DFT results

Calculations on HfZrSiO6 (P3m1) with PBE (remark: doubtful) yield a direction-averaged hole mass mh (harmonic mean) of 1.363 m_0.
With PBE, we obtain for trigonal TiSiC2 (P3m1) (+2.4% (0001) biaxial strain, out-of-plane dimension fixed) a direction-averaged hole mass mh (harmonic mean) of 0.436 m_0, a strain energy of 17.79 meV/atom and an average in-plane stress (σxx + σyy)/2 (tensile > 0) of 9.671 GPa.